optB88-vdW//rev-vdW-DF2 gives the reaction Ru(PhEt)* → Ru(cyclo[C(CHCH3)CHCHCHCHCH])* + H* on Ru(0001) (PhEt: ethylbenzene) (remark: this method puts whole depositions too far uphill) a reaction energy at infinite separation of the adsorbed species of -0.27 eV. HSE06-D3//r2SCAN+rVV10 predicts that octafluorocyclobutane adsorbed on bare bixbyite Y2O3(111) (coverage 0.52 per nm², intact) (remark: not checked against measurements) has an adsorption energy (negative if bound) of -0.60 eV. rev-vdW-DF2 gives WF6 adsorbed on bare cubic TaN(100), distorted (coverage 0.65 per nm², intact) (remark: the same calculation in r2SCAN+rVV10 missed its lab check; the thin slab distorts; the surface is metastable, as it has a lower form; a bond of the surface opens) an adsorption energy (negative if bound) of -3.43 eV. RPBE//r2SCAN+rVV10 gives the reaction Li* + F* + SiI4(g) → LiI* + SiFI3(g) at a top Li atom (originally bonded to 5 F) on LiF(100) (1.18 nm² cell) (remark: not checked against measurements) a ligand-uptake reaction energy of 0.14 eV. DD-r2SCAN gives a Pt interstitial defect in 4H-carborundum (in its lowest form at each charge) (remark: not checked against measurements) a lowest principal value of the defect elastic dipole, q = +2, Fermi energy at the valence-band maximum (expansion positive) of 22.3 eV, an elastic dipole tensor, middle principal component, q = +2, EF at VBM, positive if the defect expands the lattice of 34.7 eV and a P_max(q = +2, EF = E_VBM), largest eigenvalue of the elastic dipole tensor (positive = expansion) of 36.0 eV. r2SCAN-D4/SMD//B3LYP-D4 predicts that the aqueous reaction H3PO4 + Si(OH)3(OSiF(OH)2) → SiF(OH)2(OP(O)(OH)2) + Si(OH)4 (undissociated molecules at 1 mol/L in pure water, no explicit solvent) (remark: checked against only a few measurements) has a reaction Gibbs energy ΔrG at 25 °C of 15.9 kJ mol⁻¹. optB88-vdW//r2SCAN+rVV10 gives the reaction Mo(cht)(CO)3 → Mo(cht)(CO)2* + CO* (Mo(cht)(CO)3 = tricarbonyl(cycloheptatriene)molybdenum) on Mo (110), bare (1.12 nm² cell) (remark: not checked against measurements) an E(adsorbed products) − E(separated reactants), with the surface annealed of -5.29 eV. PBE0-D3(BJ) on r2SCAN+rVV10 geometries predicts that the reaction Si-CH3 + NH3 → Si-NH2 + CH4 of one molecule with one Si-CH3 bond in porous carbon-doped oxide (SiCOH) with a methyl-to-silicon ratio of 2:3 (Si27C18O45H54 supercell) (at one 1.84 Å bond picked as typical, with the attacked Si bonded to 3 O and 1 C, and the leaving C to 3 H and 1 Si at angles of 109°, 111° and 112° to the bond) (remark: not checked against measurements; the glass is a bond-switching model) has an energy of the unreacted molecule adjacent to the bond vs. the isolated molecule and guest-free glass of -0.38 eV. rev-vdW-DF2 gives the reaction cyclo[CH(Si)CHCHCHCH]* → (Cp)* + Si* on Si-terminated NbSi2(10-12) (remark: not checked against measurements) a reaction energy at infinite separation of the adsorbed species of 0.25 eV. ωB97M-V/C-PCM//B3LYP-D4 gives the reaction in water in which HO2⁻ oxidizes the Si-H bond of Si(GeH3)(SiH3)2-H (a molecular model of SiGe) (3 further explicit waters, etchant at 1 mol/L, multistep oxidation) (remark: this method missed its lab check; the change with temperature is unreliable; probably too high, as this functional overestimates saddles with a long O-O bond) a log10 of the reaction rate per bond in 1/s from the Eyring equation at 80 °C with 1 M etchant of -1.3. LDA on r2SCAN+rVV10 geometries gives a vacuum-separated ZrO2 (111) slab containing 5 cation layers and constructed from the monoclinic structure (space group P21/c) (with 1 × (3 O replaced by 2 N) on each face per 49 Å² cell) (remark: not checked against measurements) a surface energy γ (mean of both faces, relative to the crystal and free NH3 and H2O at 0 K) of 3.17 J/m2, an energy with respect to the bulk monoclinic (P21/c) phase and isolated NH3 and H2O molecules at 0 K of 977.9 meV per cation, a formation energy from the clean slab per 2 N substituted for 3 O (NH3 consumed, H2O released, negative if exothermic) of 5.094 eV and a magnitude of the vacuum potential step across the slab of 0.00 eV. DFT-PBEsol gives perovskite-phase BaZrO3 ((001) film at -1% biaxial strain, space group I4/mcm, pseudocubic axes a ≤ b) (remark: not checked against measurements) a length of lattice vector a of 4.136 angstrom, a lattice parameter b of 4.136 angstrom, a cell length c of 4.213 angstrom, a cell volume per formula unit of 72.07 Å^3 and a mean metal–anion–metal bridging angle between octahedra of 171.1 deg. LAK on r2SCAN geometries gives a Ga atom (bonded to 4 O at 1.80 to 1.90 Å) in amorphous multicomponent oxide with In, Ga and Zn cations in a mole ratio of 5:1:3 (defect-free, quenched sample 1) (remark: such values missed their lab check; a learned potential made the glass; the sign means little, as η is near 1) a C_Q(⁷¹Ga) of 18.5 MHz. r2SCAN + spin-orbit coupling + Boltzmann transport with a constant mean free path predicts that cubic Y4PdGa12 (#229) (r2SCAN structure) (remark: not checked against measurements) has a three-axis average of the transverse orbital MR at a field-mean free path product of 100 T nm of 8.4 %, a three-axis average of the transverse orbital MR at a field-mean free path product of 1000 T nm of 220 %, a longitudinal Lorentz-force magnetoresistance Δρ/ρ0 (three-axis mean, B × mean free path = 100 T nm) of 5.3 % and a longitudinal Lorentz-force magnetoresistance Δρ/ρ0 (three-axis mean, B × mean free path = 1000 T nm) of 44 %. DFT-r2SCAN predicts that In-doped rocksalt Ga0.75Sc0.25N with 4.17% of the cation sites substituted (stress-free, one quasi-random Ga34Sc12In2N48 cell) (remark: not checked against measurements) has a unit-cell dimension a of 4.319 angstrom. DFT-r2SCAN gives an O atom (bonded to 2 Ga and 1 Zn; 3.91 Å from the defect) at interstitial H (charge -1; as H on metal; nearest metals Ga at 1.6 Å, In at 2.6 Å, Zn at 2.7 Å, In at 3.4 Å and Ga at 3.6 Å) in amorphous InGaZnO4 of low density (4.75 g/cm³) (remark: not checked against measurements; a learned potential made the glass; usually not the lowest form at this charge; without the cell's charged background, about 0.2 eV higher per unit of positive charge; with the core hole its sign may differ) an initial-state O 1s core-level shift (CLS) from the mean O binding energy in the defect-free film of 0.36 eV and a ΔEB(O 1s, initial state) with respect to the same site in the defect-free cell of 0.13 eV.